First-principles data

With ωB97M(2)//PBE0-D3(BJ), we obtain for the gas-phase reaction Si3H8 → SiH3SiSiH3 + H2 (remark: not checked against measurements) an enthalpy change for the reaction at 298 K of 229.3 kJ mol⁻¹.
With binary-encounter-Bethe (BEB) theory on Hartree-Fock orbitals with an ωB97M-V threshold, we obtain for gaseous TiCl(OH)2 (name: chlorodihydroxotitanium) (remark: not checked against measurements; Hartree-Fock's electronic state may differ from DFT's) an electron collisional ionisation rate coefficient in a Maxwellian plasma with kT_e = 2 eV of 2.1e-16 m³/s, an electron collisional ionisation rate coefficient in a Maxwellian plasma with kT_e = 3 eV of 1.7e-15 m³/s, an electron collisional ionisation rate coefficient in a Maxwellian plasma with kT_e = 5 eV of 1.2e-14 m³/s and an electron collisional ionisation rate coefficient in a Maxwellian plasma with kT_e = 10 eV of 6.4e-14 m³/s.
With DFT (PBEsol), we obtain for antipolar orthorhombic (Pbca) Hf0.5Zr0.5O2 doped with 9.38 cat.% Sr, charge-compensated by oxygen vacancies on 4.69% of the O sites (stress-free, one quasi-random Zr15Hf14Sr3O61 cell) (remark: not checked against measurements) a shortest edge length of the pseudo-cubic unit cell of 5.043 Å, an intermediate pseudocubic lattice parameter of 5.147 Å and a largest pseudocubic lattice parameter of 5.270 Å.
Calculations on the reaction O-H* + HfBr4 → O-HfBr3* + HBr (first ligand exchange) on hydroxylated α-Al2O3(0001) with 15.3 bridging OH/nm² (1.37 nm² cell) with transition-state theory on HSE06-D3(BJ)//r2SCAN+rVV10 (remark: r2SCAN+rVV10 missed its lab check on barriers; a lower path may exist) yield a log₁₀ of the first-order rate constant for reaction from the adsorbed state, in s⁻¹, at 100 °C of -6.4, a log₁₀ of the first-order rate constant for reaction from the adsorbed state, in s⁻¹, at 200 °C of -2.2, a log₁₀ of the first-order rate constant for reaction from the adsorbed state, in s⁻¹, at 300 °C of 0.6 and a log₁₀ of the first-order rate constant for reaction from the adsorbed state, in s⁻¹, at 400 °C of 2.5.
Calculations on a Ni atom (in C3NiO3; bonded to 3 C, and to Si and 2 Ni of the surface) of reacted Ni(CO)4 (split into C3NiO3 (on Ni and Si) and CO (on Ni)) on bare (010) surface of NiSi (space group Pnma, b < a and b < c) (coverage 0.89 per nm²) with RPBE ΔSCF on r2SCAN+rVV10 geometries (remark: its lab check passed, but had no case like this; the thin slab distorts; the surface is metastable, as it has a lower form; other products may be lower; less sure for a transition metal in a compound) yield a Ni 2p3/2 binding energy shift relative to the substrate peak of 0.48 eV.
With r2SCAN+rVV10, we obtain for P substituting for S in free-standing monolayer 2H-MoS2 (remark: a lower bound, as the guest's own compounds aren't counted; not checked against measurements) an E_form (neutral), Mo-rich, P from black P of 0.69 eV and an E_form (neutral), S-rich, P from black P of 2.07 eV.
With r2SCAN-D4//PBE0-D3(BJ), we obtain for the gas-phase reaction GeMe3(SMe) → GeMe3 + SMe (remark: not checked against measurements) a bond dissociation enthalpy (BDE) at 298 K of 313.6 kJ mol⁻¹.
Calculations on an O atom (bonded to O, and to Ti of the surface; one of 2 alike) of intact adsorbed O3 on bare TiN(100) (coverage 0.86 per nm²) with RPBE ΔSCF on r2SCAN+rVV10 geometries (remark: not checked against measurements; at best metastable, as a reacted form is lower) yield an O 1s binding energy shift relative to O bonded to O in gas-phase O3, after adding the work function of the adsorbate-free surface of -8.08 eV.
With r2SCAN+rVV10, we obtain for nitrogen-doped polar orthorhombic HfO2 (space group Pca2_1), N on 6.25% of anion sites, compensating V_O on 3.12% of O sites (stress-free, Hf32O58N4 cell, uniform polarization reversal through the tetragonal structure) (remark: this method missed its lab check; the tetragonal structure is distorted; real films switch at far lower fields) an intrinsic coercive field from the maximum slope of the switching path, forward of 11.1 MV/cm and an intrinsic coercive field for backward switching, from the steepest slope of the energy path of 7.8 MV/cm.
Calculations on the gas-phase reaction Zr(MeCp)2Me(OMe) + HF → Zr(MeCp)MeF(OMe) + MeCpH with r2SCAN-D4//PBE0-D3(BJ) (remark: not checked against measurements; the barrier from the reactants' complex may be much higher) yield a ΔH‡ (298 K), one step, relative to separated reactants of 27.9 kJ mol⁻¹.
Calculations on an Ar interstitial (Ar_i) in Mo (No. 229) (most stable site, Ar next to 4 Mo) with r2SCAN meta-GGA yield a d_min(Ar-Mo) of 2.21 Å and an Ar offset from the nearest ideal Mo position of 1.76 Å.
With a collision-limit estimate on ωB97M(2)//PBE0-D3(BJ) with Lindemann falloff, we obtain for the gas-phase reaction CO → C + O (remark: not checked against measurements) a log10 of the upper-bound rate coefficient in s⁻¹ (300 °C, 100 Pa N2 buffer gas) of -90.6.
Calculations on an isolated neutral N–V atom pair (lowest electronic state found, relative to the separate atoms) with scalar-relativistic r2SCAN (remark: not checked against measurements; r2SCAN's free V atom has a configuration that isn't the lowest in CCSD(T)) yield an interatomic potential at 1.3 Å of -2.605 eV and an interatomic potential at 1.4 Å of -4.198 eV.
With rev-vdW-DF2, we obtain for CH3C(CH2)CH2 adsorbate on Mo3Si(110), Si-terminated (remark: this method missed its lab check) a reaction energy of formation from gaseous CH4 and gaseous H2 of 2.78 eV.
With binary-encounter-Bethe (BEB) theory on Hartree-Fock orbitals with an ωB97M-V threshold, we obtain for gaseous GeH3(SiH3) (name: (silyl)germane) (remark: not checked against measurements) an electron collisional ionisation rate coefficient in a Maxwellian plasma with kT_e = 2 eV of 2.2e-16 m³/s, an electron collisional ionisation rate coefficient in a Maxwellian plasma with kT_e = 3 eV of 2e-15 m³/s, an electron collisional ionisation rate coefficient in a Maxwellian plasma with kT_e = 5 eV of 1.4e-14 m³/s and an electron collisional ionisation rate coefficient in a Maxwellian plasma with kT_e = 10 eV of 7.1e-14 m³/s.
Calculations on the product complex of the gas-phase reaction Ru(EtCp)(dmpd) + Si(NH2)4 → Ru(NHSi(NH2)3)(EtCp) + Hdmpd (singlet; second reactant: a molecular model of an amino group; surface modeled: silicon nitride; Hdmpd: 2,4-dimethyl-1,3-pentadiene, dmpd: 2,4-dimethylpentadienyl) with ωB97M-V//ωB97X-D3(BJ) (remark: not checked against measurements) yield a H_rel (298 K, separated reactants as zero) of 63.6 kJ mol⁻¹.